First-principles data

* Cs$_2$KAu$_3$As$_2$ (cesium potassium gold arsenide) (space group R$\bar{3}$m, no. 166): r²SCAN+rVV10 formation energy -0.52 eV per atom
* C17H16N2 (space group I41): r²SCAN+rVV10 formation energy 0.00 eV per atom
* La-Ni-Ir compound La$_4$NiIr$_2$ (space group C2/m, no. 12): DFT (r2SCAN) formation energy -0.59 eV per atom
* Sc3Zr3MnBi2 (space group P-62m): DFT (r2SCAN) formation energy -0.41 eV per atom
* TlCu(SO$_4$)$_2$ (space group P$\bar{3}$, no. 147): r²SCAN+U formation energy -1.29 eV per atom
* pyrochlore terbium ruthenate: DFT (r2SCAN) formation energy -2.46 eV per atom
* Pd$_8$AsP$_2$ (space group C2/m, no. 12): DFT (r2SCAN) formation energy -0.44 eV per atom
* Sc$_6$GaS$_4$ (scandium gallium sulfide) (space group Cmcm, no. 63): DFT (r2SCAN) formation energy -1.70 eV per atom